Calculations on the (100) surface of IrAlO4 [Cmmm] (6.2 Å film) with HSE yield a mean density of states in a window of roughly ±0.2 eV centred on EF of 0.191 states/eV per atom.
Calculations on BaCaAu2 [P4/mmm] with GGA-PBEsol yield a compression modulus of 47 GPa.